With r2SCAN+rVV10, we obtain for ZnEt2 adsorbed on bare β-Ga2O3(010) (coverage 0.73 per nm², intact) (remark: the surface is metastable, as it has a lower form; at best metastable, as a reacted form is lower in r2SCAN+rVV10) a shortest interfacial Zn-Ga bond, adsorbate Zn to substrate Ga of 2.40 Å, a shortest interfacial C-Ga bond, adsorbate C to substrate Ga of 2.08 Å, a shortest interfacial Zn-O bond, adsorbate Zn to substrate O of 1.96 Å, a maximum adsorption-induced Zn–C bond length change of 0.312 Å and a maximum adsorption-induced C–H bond length change of 0.024 Å.